Computed values

Calculations on a surface Mo atom (bonded to O, H and 10 Mo; 1.2 Å below the adsorbate-free surface's top heavy atom; one of 2 alike) beside reacted SiH3(NMe2) (split into C2H8NSi (on Mo and O) and H (on Mo)) on Mo(110) surface with a 1/2 ML (2×1) oxygen overlayer in threefold sites (0.89 nm⁻² coverage) with r2SCAN on r2SCAN+rVV10 geometries (remark: other products may be lower) yield a Bader charge of Mo (ground state) of 0.46 e and a Bader charge of Mo (with the core hole, counting its charge) of 0.01 e. Calculations on a Mo atom (in C6H16MoN3; bonded to 3 N, and to O of the surface) of the adsorbed product of the step O-Mo(NtBu)2(NMe2)* → O-Mo(NtBu)(NMe2)(NH)* + Me2C=CH2 (earlier: Mo(NtBu)2(NMe2)2 binds at O-H and loses NMe2 as HNMe2) on α-cristobalite SiO2(101) with 4.9 Q³ silanols/nm² (0.61 nm⁻² coverage) with r2SCAN on r2SCAN+rVV10 geometries (remark: the product may have lower forms) yield a Bader charge of Mo (ground state) of 2.33 e, a Bader charge of Mo (with the core hole, counting its charge) of 2.00 e and an adsorbate's gain of Bader electrons with the core hole (which overstates the charge transfer) of 0.23.